Simulation summary

Compound; Space group; Case; Functional; Remark; Result
Cu2HfS2Se; C2/m; (001) surface, 13.3 Å film; DFT-r2SCAN; -; surface energy 0.43 J/m²
Ti6PdSb; Pm-3, cubic; -; PET-OMat-S (machine-learned potential); -; volume 16.9 Å³ per atom
PtInF6; C2/m; -; HSE06+D3(BJ); -; computed band gap 0.00 eV
(001) PdAu4Ag4 surface; I4/mmm, tetragonal; 4.0 Å thick layer; DFT-PBEsol; -; work function 5.03 eV
ordered In0.5Ga0.5Se0.5Te0.5; -; Cd at the In position (CdIn) in a sheet, substitution level 1/9; DFT-PBEsol; doubtful; substitution energy 0.41 eV
CrNi3S4; P-43m, cubic; Cl at the S position (ClS), substitution level 1/16; DFT-PBEsol; -; "density of states within about 0.4 eV of the Fermi level 0.732 states/eV per atom; net spin moment of the cell 0.000 μB; largest spin moment on one atom 0.000 μB"
(010) Sr2Ga2Al surface; C2/m, monoclinic; 9.2 Å thick layer; DFT-r2SCAN; -; work function 3.13 eV
(110) La2Fe2P2N surface; C2/m, monoclinic; 3.5 Å thick layer; DFT-r2SCAN; -; work function 2.54 eV
ordered Sc2Sn0.5Ge0.5Se; P2/m, monoclinic; -; r2SCAN-L; -; density of states within about 0.4 eV of the Fermi level 0.321 states/eV per atom
MgZr6Sn; P-6m2, hexagonal; Pb at the Sn position (PbSn), substitution level 1/6; DFT-HSE06; -; density of states within about 0.4 eV of the Fermi level 0.622 states/eV per atom
(001) La2Sb surface; Pnma, orthorhombic; 5.2 Å thick layer; DFT-HSE06; -; work function 2.82 eV
YbCd2Sb2; P-3m1, trigonal; neutral He at an interstitial site (He(i)), supercell size: 30 atoms; DFT-HSE06; 4f levels left out; "computed widest gap near the Fermi level 0.725 eV; computed gap between filled and empty levels 0.725 eV"
Ba2Sr2Ca3; P-1, triclinic; -; PET-OMAD-S (machine-learned potential); -; "shear modulus (Hill average) 7.37 GPa; Young's modulus (Hill average) 18.36 GPa; Poisson's ratio (Hill average) 0.245; longitudinal speed of sound in a polycrystal 2.776 km/s; transverse speed of sound in a polycrystal 1.613 km/s; elastic Debye temperature 146.9 K"
Co3Ni5; Pmm2, orthorhombic; neutral Ni-site vacancy (VNi) (site 2 of 5), 32-atom supercell, Co-rich conditions; MACE-MPA-0 (machine-learned potential); -; defect formation energy 1.48 eV
Sr4LiHgPd8Sb6; I-42m; -; DFT-r2SCAN; -; volume 22.8 Å³ per atom
Sr4SbAsBr2; P21/m; -; DFT-r2SCAN; -; volume 35.3 Å³ per atom
Ba3Pd2Zn4; C2/m, monoclinic; -; DFT-PBEsol; without LO-TO splitting; top optical phonon 169 cm⁻¹
Ba3SrPd2Au; R3m, rhombohedral; -; PET-OMAD-S (machine-learned potential); -; bulk modulus 31 GPa
Sc2AuAg3; P4mm; W substituting for Sc (next to 9 Ag and 1 Au), 1 in 8; optB88-vdW; -; density of states within about 0.4 eV of the Fermi level 0.421 states/eV per atom
(010) SrSn5Te6 surface; C2/m, monoclinic; 20.2 Å thick layer; SevenNet-0 (machine-learned potential); -; surface energy 0.22 J/m²
BaPbCu4O4; I-4m2, tetragonal; -; MACE-MPA-0 (machine-learned potential); -; energy of formation -1.09 eV per atom
(100) ordered FrBr0.8I0.2 surface; Immm, orthorhombic; 5.2 Å thick layer; DFT-PBEsol; -; ionization potential 5.19 eV
ordered In0.6Ga0.4P0.8Sb0.2; P1, triclinic; neutral antisite Ga on the Sb sublattice (GaSb), supercell size: 40 atoms; DFT-HSE06; -; computed widest gap near the Fermi level 0.362 eV
(10-10) AlNbC2 surface; R-3m, rhombohedral; 9.0 Å thick layer; DFT-HSE06; -; computed band gap 0.00 eV
Ti2InS; R3m, rhombohedral; -; DFT-HSE06; -; density of states within about 0.4 eV of the Fermi level 0.550 states/eV per atom
MnFe2PdNi2; P4/mmm; (110) surface, 7.4 Å film; DFT-HSE06; -; work function 4.48 eV
KRbAl2As2O; P-1, triclinic; -; CAM-B3LYP; -; computed band gap 5.24 eV
KFe2Se3; Cmcm, orthorhombic; -; DFT-r2SCAN; -; computed band gap 0.00 eV
IrPd2Zn5; I4/mmm, tetragonal; -; DFT-HSE06; -; density of states within about 0.2 eV of the Fermi level 0.202 states/eV per atom
chalcopyrite cadmium germanium arsenide; -; Li at the Cd position (LiCd), substitution level 1/8; WC; doubtful: it includes the strain energy of another functional's geometry; substitution energy -0.15 eV
Ti2Pt2S5O3; Cm, monoclinic; -; DFT-r2SCAN; -; density of states within about 0.4 eV of the Fermi level 0.152 states/eV per atom
ordered MoTe0.25S1.75; R3m, rhombohedral; -; SG4; -; hole mass (harmonic mean over directions) 0.920 m_e